Computed values

- a-In–Ga–Zn–O with cation ratio In:Ga:Zn = 1:1:2, O atom (bonded to 3 In and 1 Zn; 3.01 Å from the defect) at an O vacancy (charge +2; the missing O was bonded to 1 Ga and 2 Zn; nearest metals Zn at 1.9 Å, Zn at 2.1 Å, Ga at 2.6 Å, Ga at 3.1 Å and Zn at 3.2 Å): DFT (r2SCAN) (remark: such values missed their lab check; a learned potential made the glass) quadrupole coupling C_Q of ¹⁷O 3.52 MHz, field-gradient asymmetry η 0.46